Simulation summary

1. IGZO (P2/m), In vacancy, Ga and Zn ordered in rows, charge -2, spin 1/2, on the In site with 6 O at a mean 2.19 Å, about Cs symmetry, nucleus: In with 6 O at 2.13 to 2.23 Å, 5.07 Å from the atom with the most spin, mean of 2 alike: PBEsol on HSE06 geometries (remark: the isotropic part lacks core polarization) isotropic hyperfine coupling constant a_iso for ¹¹⁵In -7.68 MHz, axial hyperfine parameter b for indium-115 (with A∥ = a + 2b) 0.25 MHz
2. non-crystalline TiO2 with 4.1 surface OH groups per square nanometer, reaction O-H* + MoCl5 → O-MoCl4* + HCl at a full inhibitor layer of trimethoxy(propyl)silane (bound by Si(nPr)(OMe)3 + H* → SiC5H13O2* + CH4O; 2.0 per nm²), less one molecule per cell,, 1.46 nm² cell, gas at 10 Pa: transition-state theory on optB88-vdW//r²SCAN+rVV10 (remark: not checked against measurements; one patch of a glass that a learned potential made; with estimated vibrations) Arrhenius activation energy of the reaction from the adsorbed state at 400 °C 1.11 eV, log10 k_fwd (k_fwd in s⁻¹, adsorbed reactant) at 400 °C 4.9, decadic logarithm of the reverse reaction rate constant, k in s⁻¹, at 400 °C 8.6, decadic logarithm of the reaction probability per incident molecule at 400 °C -1.4
3. pristine Ru(0001), iodoethane adsorbed, 1.01 nm² cell: rev-vdW-DF2//r²SCAN+rVV10 (remark: this method missed its lab check on desorption) energy change on adsorption of the intact molecule (negative if bound) -1.41 eV
4. gas-phase reaction Fe(C6H6)(chd) → Fe(chd) + C6H6, chd: 1,3-cyclohexadiene: CCSD(T)//PBE0-D3(BJ) (remark: not checked against measurements; a large T1 diagnostic; the program warned about an electronic state) bond dissociation energy at 298 K (as an enthalpy) 324.0 kJ mol⁻¹
5. B1 magnesium oxide, Al interstitial defect: DFT-r2SCAN aluminum Bader net charge at a total defect charge of +3 2.50 e, aluminum Bader net charge at a total defect charge of +2 1.80 e, aluminum Bader net charge at a total defect charge of +1 1.21 e
6. Cu–Sr pair (neutral atoms, isolated), lowest electronic state found, relative to the separate atoms: scalar-relativistic r²SCAN (remark: not checked against measurements) two-body interaction energy at 0.6 Å separation 994.0 eV, two-body interaction energy at 0.7 Å separation 550.8 eV, two-body interaction energy at 0.8 Å separation 310.9 eV, two-body interaction energy at 0.9 Å separation 184.2 eV, two-body interaction energy at 1 Å separation 113.5 eV, two-body interaction energy at 1.1 Å separation 71.60 eV
7. 4H-SiC(0001), with one H on each top Si atom, O atom (in OH; bonded to H, and to Si of the surface; accepting an H bond from O) of reacted O2 (split into 2 × OH (with H from the slab, on Si)), coverage 1.02 per nm²: r²SCAN ΔSCF on r²SCAN+rVV10 geometries (remark: not checked against measurements; other products may be lower) XPS chemical shift of O 1s vs. O bonded to 2 H in H2O(g) -2.25 eV, O 1s binding-energy shift excluding final-state relaxation, relative to O coordinated to 2 H in gaseous H2O 0.83 eV, electronic relaxation part of the oxygen 1s XPS shift, referenced to O attached to 2 H in H2O vapour -3.08 eV
8. fluorosilicate glass (SiOF) with 7% F (modelled as Si36F8O68), reaction Si-O + H2O → Si-OH + H-O of one molecule with one Si-O bond, at one 1.63 Å bond picked as typical, with the attacked Si bonded to 4 O, and the leaving O to 2 Si at an angle of 130° to the bond: r²SCAN+rVV10 (remark: this method missed its lab check on reaction energies; the glass is a bond-switching model) change in Gibbs free energy on reaction at 1 bar per gaseous species and 25 °C 0.81 eV, change in Gibbs free energy on reaction at 1 bar per gaseous species and 400 °C 1.43 eV, change in Gibbs free energy on reaction at 1 bar per gaseous species and 900 °C 2.21 eV
9. formation of [InBr(H2O)5]²⁺ from [In(H2O)6]³⁺ and Br⁻ in aqueous solution with release of H2O: LC-ωPBE-D3(BJ)/SMD//B3LYP-D4 with no outer waters (remark: the same calculation in ωB97M-V/SMD missed its lab check; the method's mean absolute error on like measurements is 8.8 log units) log₁₀ K_bind (25 °C) 11.8
10. dissociation of adsorbed AlHI2 into adsorbed AlI2 and H on Cu(111): harmonic transition-state theory on rev-vdW-DF2 (remark: this method missed its lab check on barriers) log₁₀ of the forward rate constant kf (s⁻¹) at 200 °C 10.2, log₁₀ of the forward rate constant kf (s⁻¹) at 300 °C 10.7, log₁₀ of the forward rate constant kf (s⁻¹) at 400 °C 11.0, base-10 logarithm of the per-site reverse rate constant in s⁻¹ at 300 °C and unit coverages 12.0, log10 of the reaction probability per gas-surface collision at 300 °C 0.0
11. amorphous HfO2 with 6.7 OH per nm², reaction PH2(tBu) → C4H10P* + H* (by P-H scission, with the H going to the surface's O; PH2(tBu) = (tert-butyl)phosphine), 1.19 nm² cell: HSE06-D3(BJ)//r²SCAN+rVV10 (remark: r2SCAN+rVV10 missed its lab check on barriers; one patch of a glass that a learned potential made; other bonds change too) barrier height measured from the adsorbed state 1.09 eV, ETS − E(separated reactants) -0.13 eV
12. cubic SiC (3C, F-43m) with 6.25% of the carbon atoms replaced by arsenic (3.0×10²¹ cm⁻³), periodic array of neutral dopants, at the undoped r2SCAN lattice, no spin-orbit coupling: HSE06 on r²SCAN geometries (remark: not checked against measurements) electron Fermi energy (EF − Ec) with the donors replaced by host atoms and their electrons compensated by jellium 1.017 eV
13. dissociative attachment (e + PdS → Pd + S⁻, gas phase): ωB97M-V//ωB97X-D3(BJ) (remark: not checked against measurements; unsure, as CCSD(T) disagrees) thermochemical threshold Eth(0 K) 0.19 eV
14. otherwise H-passivated Si(001)-2×1 surface with rebonded SB steps, reaction Ge2H6(g) → Ge2H5* + H* (dissociative adsorption) at two neighbouring rebonded atoms at a step's foot (bare Si and bare Si), 4.73 nm² cell: HSE06-D3(BJ)//r²SCAN+rVV10 (remark: not checked against measurements) E_ads of the unreacted molecule (negative = bound) -0.63 eV, reaction energy relative to the separated reactants -2.99 eV
15. monolayer of MoS2, then modified (S replaced by O: 2.9 per nm²), recoil ejection of MoO from the surface, kick along the outward normal to the group MoO as a whole with ligands that it shared with its neighbours, which has 4 Mo-S, 1 Mo-O and 2 O-Mo bonds to the surface and whose Mo lies 1.66 Å below the highest atom, 1.40 nm² cell at 0 K, one trajectory after a recoil of 19.29 eV: r²SCAN molecular dynamics potential energy change at 9.31 fs 3.39 eV, potential energy change at 20.25 fs 6.93 eV, potential energy change at 32.72 fs 8.05 eV, potential energy change at 46.12 fs 9.11 eV, potential energy change at 60.26 fs 10.05 eV, potential energy change at 75.11 fs 11.29 eV
16. titanium disilicide (Fddd), Zr at the Ti position, with a the shortest axis and c the longest: DFT-PBEsol (remark: not checked against measurements) defect formation energy relative to the lowest-energy Zr site at the Ti-rich limit where a native defect becomes spontaneous 0.00 eV, defect formation energy relative to the lowest-energy Zr site at the Si-rich limit where a native defect becomes spontaneous 0.00 eV, defect formation energy relative to the lowest-energy Zr site, with chemical potentials halfway between their extremes 0.00 eV